* pristine cobalt (0001) substrate, surface Co atom (bonded to 9 Co, and to Cl of the adsorbate; level with the adsorbate-free surface's top heavy atom; one of 11 alike) beside reacted SnCl4 (split into Sn (on Co) and 4 × Cl (on Co)), surface coverage 1.19 nm⁻²: r2SCAN+rVV10 (remark: other products may be lower) smallest bonded Co–Co distance 2.39 Å, largest bond length d(Co–Co) 2.49 Å, Co–Cl bond length to the adsorbate 2.35 Å